We ran PBE+D3(BJ) on Bi2Sb2Se3STe2 in Pm and found that its volume per atom is 29 A^3/atom.
We ran PBEsol on Ta3Nb2C5 in Immm and found that its volume per atom is 11 A^3/atom.